Computed values

Compound, Symmetry, System, Method, Volume per atom [Å^3/atom]
WMoAsPBr2, P3m1, periodic 2/2 multilayer, r²SCAN+rVV10, 19.9